Calculated properties

With r²SCAN+rVV10, we obtain for a surface Ir atom (bonded to 9 Ir, and to Si of the adsorbate; 0.1 Å above the adsorbate-free surface's top heavy atom) beside reacted SiCl4 (split into Cl3Si (on Ir) and Cl (on Ir)) on adsorbate-free Ir (111) facet (at a coverage of 0.98/nm²) (remark: other products may be lower) a shortest Ir–Ir bond length of 2.69 Å, a length of the longest iridium–iridium bond of 2.75 Å and a r(Ir_surf–Si_ads) of 2.27 Å.